| crystal | functional | remark | ΔG<sub>ads</sub> (harmonic approximation, 200 °C, 10 Pa) [eV] | ΔG<sub>ads</sub> (harmonic approximation, 300 °C, 10 Pa) [eV] | ΔG<sub>ads</sub> (harmonic approximation, 400 °C, 10 Pa) [eV] |
|---|---|---|---|---|---|
| CO adsorbed on HfN(100) exposing both Hf and N atoms | RPBE//rev-vdW-DF2 | the same calculation in rev-vdW-DF2 missed its lab check on binding energies | 0.26 | 0.48 | 0.70 |